{"formula": "gaseous SeCl4", "case": "name: selenium tetrachloride", "xc": "ωB97X-D3(BJ)", "Hirshfeld charge q(Se) [e]": 0.49, "least positive chlorine partial atomic charge (Hirshfeld) [e]": -0.25, "most positive chlorine Hirshfeld atomic charge [e]": 0.00}